Simulation summary

We ran harmonic transition-state theory on rev-vdW-DF2 on CHCCHCHCCHC(a) → CCHCHCCHC(a) + CH(a) on the ruthenium (10-11) surface (remark: this method missed its lab check on barriers; no saddle, as the path falls straight to the products) and found that its lg(k_fwd/s⁻¹) at 200 °C is 10.4, its lg(k_fwd/s⁻¹) at 300 °C is 10.8, its lg(k_fwd/s⁻¹) at 400 °C is 11.1 and its log10 of the reverse reaction rate per site in s⁻¹ at unit coverages and 300 °C is -0.7.

When the reaction AlH2Cl* → AlHCl* + H* on Al/Ir-terminated IrAl(110) is calculated with harmonic transition-state theory on optB88-vdW//rev-vdW-DF2 (remark: the same calculation in rev-vdW-DF2 missed its lab check on barriers; a bond is so stretched that an adsorbate may be little more than its pieces), the lg(k_fwd/s⁻¹) at 200 °C is 13.0, the lg(k_fwd/s⁻¹) at 300 °C is 13.1, the lg(k_fwd/s⁻¹) at 400 °C is 13.1 and the log10 of the reverse reaction rate per site in s⁻¹ at unit coverages and 300 °C is 10.1.

We ran harmonic transition-state theory on RPBE//rev-vdW-DF2 on splitting of CHCHC* into CHC* and CH* on the (111) face of rhodium with preadsorbed nitrogen at 4.0 × 10¹⁴ cm⁻² (1.01 nm² surface supercell) and found that its lg(k_fwd/s⁻¹) at 200 °C is 0.8, its lg(k_fwd/s⁻¹) at 300 °C is 3.1, its lg(k_fwd/s⁻¹) at 400 °C is 4.6 and its log10 of the reverse reaction rate per site in s⁻¹ at unit coverages and 300 °C is 4.3.

When the reaction Mo(CH3)Cp2Cl* → MoCp2Cl* + CH3* on Mo(110) is calculated with harmonic transition-state theory on optB88-vdW//rev-vdW-DF2 (remark: the same calculation in rev-vdW-DF2 missed its lab check on barriers; the barrier may be far too high, as the path may not begin at the reactant's lowest pose; no saddle was found on the path), the lg(k_fwd/s⁻¹) at 200 °C is 8.0, the lg(k_fwd/s⁻¹) at 300 °C is 8.9, the lg(k_fwd/s⁻¹) at 400 °C is 9.4 and the log10 of the reverse reaction rate per site in s⁻¹ at unit coverages and 300 °C is 6.5.

We ran harmonic transition-state theory on rev-vdW-DF2 on the reaction SiFI3* → SiI3* + F* on Si-terminated MnP-type RhSi(011) (axes b < a < c) (remark: this method missed its lab check on barriers; the path may rise further; only an estimate, as no saddle converged; a reactant or product has no intact minimum; further bonds break past the saddle) and found that its lg(k_fwd/s⁻¹) at 200 °C is 9.0, its lg(k_fwd/s⁻¹) at 300 °C is 9.6, its lg(k_fwd/s⁻¹) at 400 °C is 10.1 and its log10 of the reactive sticking probability at 300 °C is -0.4.

When the reaction CH2CO* → CH2C* + O* on Ir(111) is calculated with harmonic transition-state theory on r2SCAN+rVV10//rev-vdW-DF2 (remark: the same calculation in rev-vdW-DF2 missed its lab check on barriers), the lg(k_fwd/s⁻¹) at 200 °C is -2.0, the lg(k_fwd/s⁻¹) at 300 °C is 0.7, the lg(k_fwd/s⁻¹) at 400 °C is 2.5, the log10 of the reverse reaction rate per site in s⁻¹ at unit coverages and 300 °C is -1.9 and the log10 of the reactive sticking probability at 300 °C is 0.0.

When the reaction AlH(Cp)* → AlH* + (Cp)* on Al-terminated Al3Ta(110) is calculated with harmonic transition-state theory on RPBE//rev-vdW-DF2 (remark: the saddle has no imaginary mode on a rigid slab), the lg(k_fwd/s⁻¹) at 200 °C is 5.5, the lg(k_fwd/s⁻¹) at 300 °C is 6.8, the lg(k_fwd/s⁻¹) at 400 °C is 7.7 and the log10 of the reverse reaction rate per site in s⁻¹ at unit coverages and 300 °C is 10.9.

We ran harmonic transition-state theory on rev-vdW-DF2 on the reaction Ta(N(CH3)2)(NH2)* → Ta(N(CH3)2)(NH)* + H* on N-terminated ε-TaN(10-11) (remark: this method missed its lab check on barriers) and found that its lg(k_fwd/s⁻¹) at 200 °C is 6.8, its lg(k_fwd/s⁻¹) at 300 °C is 8.1, its lg(k_fwd/s⁻¹) at 400 °C is 9.0 and its log10 of the reverse reaction rate per site in s⁻¹ at unit coverages and 300 °C is -1.2.

When the reaction SiCl2F2* → SiClF2* + Cl* on Ni-terminated δ-Ni2Si(100) (axes b < a < c) is calculated with harmonic transition-state theory on rev-vdW-DF2 (remark: this method missed its lab check on barriers), the lg(k_fwd/s⁻¹) at 200 °C is 9.7, the lg(k_fwd/s⁻¹) at 300 °C is 10.2, the lg(k_fwd/s⁻¹) at 400 °C is 10.5, the log10 of the reverse reaction rate per site in s⁻¹ at unit coverages and 300 °C is 0.1 and the log10 of the reactive sticking probability at 300 °C is -0.5.

We ran harmonic transition-state theory on r2SCAN+rVV10//rev-vdW-DF2 on the decomposition step of surface-bound cyclic CH(SiH)CHCHCHCH to cyclic CH(Si)CHCHCHCH plus adsorbed H on Co/Si-terminated CoSi(100) (remark: the same calculation in rev-vdW-DF2 missed its lab check on barriers; the slab's lower magnetic state isn't used) and found that its lg(k_fwd/s⁻¹) at 200 °C is 9.4, its lg(k_fwd/s⁻¹) at 300 °C is 10.1 and its lg(k_fwd/s⁻¹) at 400 °C is 10.6.

When N(CH3)2 transfer from adsorbed AlH(N(CH3)2) to the Al-terminated Al3Ti(110) surface (leaving adsorbed AlH) is calculated with harmonic transition-state theory on optB88-vdW//rev-vdW-DF2 (remark: the same calculation in rev-vdW-DF2 missed its lab check on barriers), the lg(k_fwd/s⁻¹) at 200 °C is 4.7, the lg(k_fwd/s⁻¹) at 300 °C is 6.3, the lg(k_fwd/s⁻¹) at 400 °C is 7.3 and the log10 of the reverse reaction rate per site in s⁻¹ at unit coverages and 300 °C is 8.5.

When the reaction CH2OH* → CHOH* + H* on Co/Si-terminated CoSi2(110) is calculated with harmonic transition-state theory on r2SCAN+rVV10//rev-vdW-DF2 (remark: the same calculation in rev-vdW-DF2 missed its lab check on barriers), the lg(k_fwd/s⁻¹) at 200 °C is 7.5, the lg(k_fwd/s⁻¹) at 300 °C is 8.5, the lg(k_fwd/s⁻¹) at 400 °C is 9.3 and the log10 of the reverse reaction rate per site in s⁻¹ at unit coverages and 300 °C is 9.0.

When the transformation of surface-bound Mo(NH2)Cl3 into surface-bound Mo(HCl)(NH)Cl2 on the Mo/N-terminated (001) facet of β-phase Mo2N is calculated with harmonic transition-state theory on r2SCAN+rVV10//rev-vdW-DF2 (remark: the same calculation in rev-vdW-DF2 missed its lab check on barriers; may include the slab's own magnetism), the lg(k_fwd/s⁻¹) at 200 °C is -16.7, the lg(k_fwd/s⁻¹) at 300 °C is -11.2, the lg(k_fwd/s⁻¹) at 400 °C is -7.4 and the log10 of the reverse rate coefficient in s⁻¹ at 300 °C is 9.3.

We ran harmonic transition-state theory on optB88-vdW//rev-vdW-DF2 on the reaction Cu(hfac)2* → Cu(hfac)* + hfac* on Al-terminated θ-CuAl2(001) precovered with 3.8 C2H5 per nm² (1.83 nm² cell, hfac: hexafluoroacetylacetonate) (remark: the same calculation in rev-vdW-DF2 missed its lab check on clean surfaces' barriers; the surface itself rearranges; may be too fast, as any rise to the separated fragments isn't counted; further bonds break past the saddle) and found that its lg(k_fwd/s⁻¹) at 200 °C is 8.7, its lg(k_fwd/s⁻¹) at 300 °C is 9.3, its lg(k_fwd/s⁻¹) at 400 °C is 9.6 and its log10 of the reactive sticking coefficient at 300 °C, neglecting site blocking by the layer is 0.0.

When the reaction SiCl2F2* → SiCl2F* + F* on Si-terminated C49-TiSi2(021) (axes a < c < b) is calculated with harmonic transition-state theory on r2SCAN+rVV10//rev-vdW-DF2 (remark: the same calculation in rev-vdW-DF2 missed its lab check on barriers), the lg(k_fwd/s⁻¹) at 200 °C is 2.8, the lg(k_fwd/s⁻¹) at 300 °C is 4.4, the lg(k_fwd/s⁻¹) at 400 °C is 5.6, the log10 of the reverse reaction rate per site in s⁻¹ at unit coverages and 300 °C is -0.5 and the log10 of the reactive sticking probability at 300 °C is -9.3.

When cleavage of PtCl(CO)* into PtCl* and CO* on PtSi(011) terminated by Si (axis convention b < a < c) is calculated with harmonic transition-state theory on RPBE//rev-vdW-DF2, the lg(k_fwd/s⁻¹) at 200 °C is -1.0, the lg(k_fwd/s⁻¹) at 300 °C is 1.4, the lg(k_fwd/s⁻¹) at 400 °C is 3.2 and the log10 of the reverse reaction rate per site in s⁻¹ at unit coverages and 300 °C is 9.0.

When the surface reaction Al(CH3CH(CH2)CH3)(CH2CHCH2)(ads) → Al(CH2CHCH2)(ads) + CH3CH(CH2)CH3(ads) on RhAl(110), Al/Rh-terminated is calculated with harmonic transition-state theory on rev-vdW-DF2 (remark: this method missed its lab check on barriers), the lg(k_fwd/s⁻¹) at 200 °C is 4.2, the lg(k_fwd/s⁻¹) at 300 °C is 5.7, the lg(k_fwd/s⁻¹) at 400 °C is 6.8 and the log10 of the reverse reaction rate per site in s⁻¹ at unit coverages and 300 °C is 9.1.

When the surface reaction CH3N(C)CH2CH2N(CH3)CH3_ads → CH3N(C)CH2CH2N(CH2)CH3_ads + H_ads on NiAl(110), Al/Ni termination is calculated with harmonic transition-state theory on RPBE//rev-vdW-DF2, the lg(k_fwd/s⁻¹) at 200 °C is -3.7, the lg(k_fwd/s⁻¹) at 300 °C is -0.9, the lg(k_fwd/s⁻¹) at 400 °C is 1.2 and the log10 of the reverse reaction rate per site in s⁻¹ at unit coverages and 300 °C is 4.6.

When the reaction Al(EtCp)Cl2* → AlCl2* + (EtCp)* on Al-terminated RuAl(100) is calculated with harmonic transition-state theory on rev-vdW-DF2 (remark: this method missed its lab check on barriers), the lg(k_fwd/s⁻¹) at 200 °C is 2.8, the lg(k_fwd/s⁻¹) at 300 °C is 4.8, the lg(k_fwd/s⁻¹) at 400 °C is 6.1, the log10 of the reverse reaction rate per site in s⁻¹ at unit coverages and 300 °C is 6.9 and the log10 of the reactive sticking probability at 300 °C is 0.0.

When the reaction SiBr3Cl* → SiBr2Cl* + Br* on Si-terminated Mo3Si(110) is calculated with harmonic transition-state theory on r2SCAN+rVV10//rev-vdW-DF2 (remark: the same calculation in rev-vdW-DF2 missed its lab check on barriers; DFT didn't follow the whole path), the lg(k_fwd/s⁻¹) at 200 °C is 10.5, the lg(k_fwd/s⁻¹) at 300 °C is 10.9, the lg(k_fwd/s⁻¹) at 400 °C is 11.1, the log10 of the reverse reaction rate per site in s⁻¹ at unit coverages and 300 °C is -2.1 and the log10 of the reactive sticking probability at 300 °C is -0.8.

When the reaction CFO* → CO* + F* on Co(0001) is calculated with harmonic transition-state theory on r2SCAN+rVV10//rev-vdW-DF2 (remark: the same calculation in rev-vdW-DF2 missed its lab check on barriers), the lg(k_fwd/s⁻¹) at 200 °C is 11.6, the lg(k_fwd/s⁻¹) at 300 °C is 11.8, the lg(k_fwd/s⁻¹) at 400 °C is 12.0 and the log10 of the reverse reaction rate per site in s⁻¹ at unit coverages and 300 °C is -2.3.

We ran harmonic transition-state theory on RPBE//rev-vdW-DF2 on the reaction SiClI2* → SiClI* + I* on Si-terminated ZrSi2(021) (axes c < a < b) and found that its lg(k_fwd/s⁻¹) at 200 °C is 10.2, its lg(k_fwd/s⁻¹) at 300 °C is 10.6, its lg(k_fwd/s⁻¹) at 400 °C is 11.0 and its log10 of the reverse reaction rate per site in s⁻¹ at unit coverages and 300 °C is 1.7.

We ran harmonic transition-state theory on rev-vdW-DF2 on the reaction SiF* + H* → HF* + Si* on Ru/Si-terminated CsCl-type RuSi(110) (remark: this method missed its lab check on barriers) and found that its 200 °C forward rate constant per site at unit coverages, log10(k/s⁻¹) is -8.3, its 300 °C forward rate constant per site at unit coverages, log10(k/s⁻¹) is -4.6, its 400 °C forward rate constant per site at unit coverages, log10(k/s⁻¹) is -2.1 and its log10 of the reverse reaction rate per site in s⁻¹ at unit coverages and 300 °C is 9.7.

When the reaction Ti(cyclo[CCHCHCHCHCH])* → Ti* + cyclo[CCHCHCHCHCH]* on Si-terminated TiSi(210) (axes b < c < a) is calculated with harmonic transition-state theory on r2SCAN+rVV10//rev-vdW-DF2 (remark: the same calculation in rev-vdW-DF2 missed its lab check on barriers), the lg(k_fwd/s⁻¹) at 200 °C is -9.5, the lg(k_fwd/s⁻¹) at 300 °C is -5.4, the lg(k_fwd/s⁻¹) at 400 °C is -2.5 and the log10 of the reverse reaction rate per site in s⁻¹ at unit coverages and 300 °C is 10.4.